Simulation summary

β-Si₃N₄(0001) (6.0 NH₂/nm², 6.0 NH/nm²), N atom (in C6H19HfN4; bonded to 2 C and Hf; one of 2 alike) of the adsorbed product of the step N-Hf(NEtMe)3* + N2H4 → N-Hf(NEtMe)2(NHNH2)* + HNEtMe (earlier: Hf(NEtMe)4 binds at N-H and loses NEtMe as HNEtMe), surface concentration Γ = 0.67 nm⁻² / HSE06 ΔSCF on r2SCAN+rVV10 geometries (remark: its lab check passed, but had no case like this; the product may have lower forms) / E_B(N 1s) (adsorbate-free surface E_vac = 0, calibrated to one experimental line) 401.23 eV / N 1s BE shift from the substrate signal 0.80 eV
amorphous SiO2 with 4.1 OH per nm², N atom (in C10H31N5Ta; bonded to H, 2 C and Ta) of reacted Ta(NMe2)5 (turned into C10H31N5Ta (with H from the slab, on O)), coverage 0.69 per nm² / r2SCAN ΔSCF on r2SCAN+rVV10 geometries (remark: its lab check passed, but had no case like this; one small patch, and a learned potential made the glass; the surface is metastable, as it has a lower form; other products may be lower) / E_B(N 1s) (adsorbate-free surface E_vac = 0, calibrated to one experimental line) 404.93 eV